Computed values

Al(CH3CH(CH2)CH3)(acac) adsorbed on Al-terminated NiAl(100), acac: acetylacetonate | rev-vdW-DF2 (remark: this method missed its lab check) | formation energy relative to Al(s), CH$_{4}$(g), H$_{2}$O(g) and H$_{2}$(g): 2.94 eV
O vacancy near the interface of monoclinic HfO$_{2}$(001) on amorphous SiO$_{2}$, 1.5 Å into the monoclinic HfO2 from interface 1, at a site bonded to 3 Hf, Fermi level at the VBM of monoclinic HfO2, against O2 molecules | DFT-HSE06 (remark: one site in one model; a lower state of another sort isn't counted; not checked against measurements) | formation energy (q = +2): -0.52 eV
SiH3SiH2SiH2 adsorbed on Ru/Si-terminated CsCl-type RuSi(110) precovered with 6.2 CO per nm², 0.97 nm² cell | rev-vdW-DF2 (remark: this method missed its lab check on clean surfaces) | energy of formation from SiH$_{4}$(g) and H$_{2}$(g): -1.22 eV
CH3O adsorbed on Ru(0001) precovered with 5.9 C2H5 per nm², 1.02 nm² cell | r²SCAN+rVV10//rev-vdW-DF2 (remark: the same calculation in rev-vdW-DF2 missed its lab check on clean surfaces) | ΔE$_{form}$ with CH$_{4}$, H$_{2}$O and H$_{2}$ gases as the energy reference: 1.15 eV | weakening of adsorption relative to the clean surface (positive if weaker): 0.83 eV
one added water molecule (whole or as two hydroxyls) in amorphous InGaZnO4 of low density (5.53 g/cm³), at a site beside a void where it rests at charge 0 as two hydroxyls, with O bonded to Zn at 1.96 Å, Zn at 2.00 Å, Zn at 2.02 Å, and O bonded to Zn at 2.00 Å, In at 2.11 Å, Fermi level at the conduction band minimum, against water vapour | DFT-r2SCAN (remark: a learned potential made the glass; not checked against measurements, and a related check on crystals missed; without dispersion; one site in one model; includes a lasting rearrangement of the glass) | defect formation energy, q = 0: -1.90 eV
near-interface C_Si defect in SiO$_{2}$/4H-SiC(1$\bar{1}$00), 0.3 Å into the amorphous SiO2 from interface 1, at a site bonded to 1 C + 3 O, Fermi level at the VBM of 4H-SiC, against graphite and Si | HISS (remark: one site in one model; not checked against measurements) | formation energy (q = +2): 6.00 eV | formation energy (q = +1): 5.59 eV | formation energy (q = 0): 5.35 eV
one F atom replacing one O atom in amorphous In-Zn oxide (In:Zn atomic ratio 5:1), at an O site originally bonded to In at 2.08 Å, In at 2.17 Å, In at 2.28 Å, In at 2.29 Å, Fermi level at the conduction band minimum, against ½F2 and ½O2 | DD-PBE0 (remark: a learned potential made the glass; not checked against measurements; one site in one model; includes a lasting rearrangement of the glass) | defect formation energy, q = +1: -1.29 eV
Ge on Si's site near the interface of HfO2/SiO2 on Si(001), 1.2 Å into the amorphous SiO2 from interface 2, the first interface of SiO2 with HfO2, at a site bonded to 4 O, Fermi level at the VBM of Si, against Ge and Si | DFT-HSE06 (remark: one site in one model; not checked against measurements) | formation energy (q = 0): 3.67 eV
CH2C(C)CH adsorbed on Al/Ru-terminated RuAl(110) | r²SCAN+rVV10//rev-vdW-DF2 (remark: the same calculation in rev-vdW-DF2 missed its lab check; the slab's lower magnetic state isn't used) | energy of formation from CH$_{4}$(g) and H$_{2}$(g): 4.94 eV
interstitial O near the interfaces of the ZrO$_{2}$/SiO$_{2}$ stack on Si(001), 0.9 Å into the amorphous SiO2 from interface 1, the upper (001) face of Si against SiO2, bonded to 2 Si at charge +1, bonded to 2 Si at charge -2, Fermi level at the VBM of Si, against O2 molecules | DFT-HSE06 (remark: one site in one model; the defect moves or rebonds away from this site; not converged with the cell's size; its depth differs with its charge; not checked against measurements) | formation energy (q = -2): -1.72 eV
Al(N(CH3)2)2 adsorbed on Al-terminated D023-ZrAl3(110) | optB88-vdW//rev-vdW-DF2 (remark: the same calculation in rev-vdW-DF2 missed its lab check) | formation energy relative to Al(s), CH$_{4}$(g), NH$_{3}$(g) and H$_{2}$(g): 0.88 eV
cyclo[C(CH2CH3)CH2CH2CH2CH2] adsorbed on Rh(100) | rev-vdW-DF2 (remark: this method missed its lab check) | energy of formation from CH$_{4}$(g) and H$_{2}$(g): 4.32 eV
cyclo-CH$_{2}$CHCHCHCHCH_ads at the Ir(100) surface | RPBE//rev-vdW-DF2 (remark: the same calculation in rev-vdW-DF2 missed its lab check) | energy of formation from CH$_{4}$(g) and H$_{2}$(g): 5.64 eV
F on O's site in amorphous In-Ga-Zn oxide (In:Ga:Zn = 1:2:1), at an O site originally bonded to Ga at 1.84 Å, Zn at 1.92 Å, In at 2.10 Å, Fermi level at the conduction band minimum, against ½F2 and ½O2 | HSE06 (relaxed in HSE06) (remark: a learned potential made the glass; not checked against measurements; one site in one model; includes a lasting rearrangement of the glass) | defect formation energy, q = +1: -0.80 eV
Al(acac)Cl adsorbed on Al/Cu-terminated θ-CuAl2(101), acac: acetylacetonate | rev-vdW-DF2 (remark: this method missed its lab check) | E$_{form}$ (ref. Al(s), CH$_{4}$(g), H$_{2}$O(g), HCl(g), H$_{2}$(g)): 1.09 eV
Sc-precovered (10.3 adatoms/nm²) mixed Al/Sc termination of Al$_{3}$Sc(111) with one H adatom added, 1.16 nm² cell | r²SCAN+rVV10//rev-vdW-DF2 (remark: the same calculation in rev-vdW-DF2 missed its lab check on clean surfaces; may include the slab's own magnetism; the program warned about an electronic state) | formation energy with H$_{2}$(g) as the reference state: -1.13 eV | weakening of adsorption relative to the clean surface (positive if weaker): -0.63 eV